First-principles data

Within DFT (LDA), the ordered Ga1.5Al0.5NAs(010) surface in Cm (thickness t = 5.3 Å) is found to have an EA of 4.56 eV. A neutral missing Ba atom (6-fold site) in NiBa4O6 in R-3c (44 atoms per supercell, pure elements as reference) was studied in DFT-HSE06 (remark: doubtful: it includes the strain energy of another functional's geometry), where its E_f equals 7.50 eV. Within DFT-HSE06, neutral H at an interstitial site in V2O5 in Cc (28 atoms per supercell) is found to have a calculated largest gap near EF of 1.767 eV, a calculated E_LUMO − E_HOMO of 0.919 eV, a net magnetic moment of the simulation cell (spin only) of 1 μ_B and a max. atomic spin moment ms of 0.656 μ_B. In experiments on undoped V2O5 (Pmmn), the band gap is 2.34 eV. Within DFT-PBEsol, a neutral missing Te atom (4-fold site) in AgRhTe4 in P2/m (24 atoms per supercell, pure elements as reference) is found to have an E_f of 1.83 eV. the Mo2VB2(101) surface in P4/mbm (thickness t = 5.5 Å) was studied in DFT (LDA), where its density of states within about 0.2 eV of the Fermi energy equals 0.580 states/eV per atom. Within DFT-PBEsol, a substitutional Pb impurity at the Ag site (next to 10 Ag and 2 Sn) in SnAg5 in R32 (1 out of 20) is found to have an energy of substitution of 0.51 eV. A neutral missing Sb atom (next to 1 Ga and 3 In) in GaIn2As2Sb in P1 (36 atoms per supercell) was studied in DFT-HSE06, where its calculated largest gap near EF equals 0.592 eV and its calculated E_LUMO − E_HOMO equals 0.000 eV. A substitutional W impurity at the Cr site in CrNbN in P4/nmm (1 out of 8) was studied in DFT-r2SCAN, where its unit cell dimension a equals 3.019 angstrom, its c-axis lattice parameter equals 7.425 angstrom, its d_avg (doped site to nearest atom) equals 2.136 angstrom and its ΔV/V (per-atom volumes) equals 1.615 %.